First-principles data

Task: estimate the r2SCAN result for Cd2LaLiO4 (space group #63).
Answer: energy separation between the two highest valence bands 0.00 eV

Q: What does r2SCAN give for AlAsO5Pb (space group #15)?
A: The energy separation between the two highest valence bands is 0.50 eV.

Task: estimate the r2SCAN+rVV10 result for Cs3Se8Y3Zr (space group #166).
Answer: energy separation between the two highest valence bands 0.00 eV

Task: estimate the r2SCAN result for tetragonal cesium perrhenate (space group #141).
Answer: energy separation between the two highest valence bands 0.00 eV

Q: What does r2SCAN+rVV10 give for Ca5SeTe4 (space group #71)?
A: The energy separation between the two highest valence bands is 0.03 eV.

Task: estimate the r2SCAN+rVV10 result for tetragonal AuBr3Cs perovskite (space group #139).
Answer: energy separation between the two highest valence bands 0.85 eV

Q: What does r2SCAN+rVV10 give for Cl6InLi2Tl (space group #148)?
A: The energy separation between the two highest valence bands is 0.46 eV.

Task: estimate the r2SCAN result for ScVO2(SeO3)2 (space group P21/c).
Answer: energy separation between the two highest valence bands 0.00 eV

Q: What does r2SCAN give for B3H12NaZn (space group #14)?
A: The energy separation between the two highest valence bands is 0.00 eV.

Q: What does r2SCAN give for AsCu2GaSe4 (space group #121)?
A: The energy separation between the two highest valence bands is 0.70 eV.

Q: What does r2SCAN give for Ca4Cs7N45 (space group #2)?
A: The energy separation between the two highest valence bands is 0.03 eV.

Q: What does r2SCAN+rVV10 give for KPaSb2 (space group #166)?
A: The energy separation between the two highest valence bands is 0.00 eV.